{"formula": "Ca2SnO4(101) (Pbam) with a CaO(100) (Fm-3m) overlayer", "xc": "r2SCAN+rVV10 with HSE06 band edges", "VBO (CaO relative to Ca2SnO4) [eV]": 1.03, "CBO (CaO relative to Ca2SnO4) [eV]": 1.87}
{"formula": "Pm-3m Na3OCl(110) on P42/mnm SnO2(110), fit 2", "xc": "r2SCAN+rVV10", "ideal work of separation (W_sep) [J/m2]": 0.659, "shortest interatomic distance across the interface [Å]": 2.25, "interface dipole Δ [eV]": -2.53}
{"formula": "PdCoO2(0001) (R-3m)/LaRhO3(110) (Pnma)", "xc": "r2SCAN+rVV10", "remark": "this method failed a lab check: work of separation", "ideal work of separation (W_sep) [J/m2]": 2.63}
{"formula": "bilayer HfTeS4", "xc": "r2SCAN+rVV10", "remark": "this method failed a lab check: work of separation", "work of adhesion (Wad) [J/m2]": 0.255}
{"formula": "Cu/Ge(111) Schottky junction", "xc": "r2SCAN with HSE06 band edges", "remark": "this method failed a lab check: a barrier's change between two contacts on one III–V crystal; this method failed a lab check: a barrier's change between two nitrides or other such compounds on Si or Ge", "ΦBn [eV]": 0.564, "ΦBp [eV]": 0.0882, "experimental value": "Cu on Ge: Schottky barrier for electrons 0.5 eV (n-type, capacitance-voltage)"}
{"formula": "Si(100) (Fd-3m) with an InGa3N4(010) (Cm) [wurtzite (11-20)] overlayer", "xc": "r2SCAN+rVV10 with HSE06 band edges", "VBO (InGa3N4 relative to Si) [eV]": -1.77, "CBO (InGa3N4 relative to Si) [eV]": -0.700}
{"formula": "GaP(110) (F-43m) with a Sc2S3(001) (Fddd) overlayer", "xc": "r2SCAN+rVV10 with HSE06 band edges", "VBO (Sc2S3 relative to GaP) [eV]": -1.19, "CBO (Sc2S3 relative to GaP) [eV]": -1.47}
{"formula": "HfS2/InSe vdW heterojunction", "xc": "r2SCAN+rVV10", "interlayer binding energy [meV Å⁻²]": 12.8, "d_interlayer [Å]": 3.37, "interface dipole Δ [eV]": 0.0494}
{"formula": "SnF3(100) (Fm-3m) with a GeTe(100) (Fm-3m) overlayer", "xc": "r2SCAN+rVV10 with HSE06 band edges", "VBO (GeTe relative to SnF3) [eV]": 3.70, "CBO (GeTe relative to SnF3) [eV]": 0.0100}
{"formula": "Fm-3m ScSe(100) on Fdd2 TiP2S6(100)", "xc": "r2SCAN+rVV10", "shortest interatomic distance across the interface [Å]": 2.45, "interface dipole Δ [eV]": -2.00}
{"formula": "amorphous HfO2 with an IrMg overlayer", "xc": "r2SCAN", "remark": "a learned potential made the glass; this method failed a lab check: effective work function on HfO₂", "effective work function [eV]": 3.65}
{"formula": "P63/mmc Ti2AlN(0001) on Fm-3m ScSe(100)", "xc": "r2SCAN+rVV10", "ideal work of separation (W_sep) [J/m2]": 2.48, "shortest interatomic distance across the interface [Å]": 2.51, "contact potential difference Φ(Ti2AlN) − Φ(ScSe) [eV]": 1.84}
{"formula": "Au(111)/YVO4(110) (zircon type) stack", "xc": "r2SCAN+rVV10", "vertical distance across the interface [Å]": 2.52}
{"formula": "Sb(0001) (R-3m)/SnO(001) (P4/nmm)", "xc": "r2SCAN+rVV10", "shortest interatomic distance across the interface [Å]": 3.55, "interface dipole Δ [eV]": 0.263}
{"formula": "Ir(110) (Fm-3m) on Ga2Te5(101) (I4/m)", "xc": "r2SCAN+rVV10 with HSE06 band edges", "remark": "this method failed a lab check: a barrier's change between two metals on one substrate", "ΦBn [eV]": 1.04, "ΦBp [eV]": 0.457}
{"formula": "Mo2Si", "sg": "I4/mcm", "xc": "r2SCAN", "modulus of rigidity (G) [GPa]": 129, "Young's modulus E [GPa]": 332}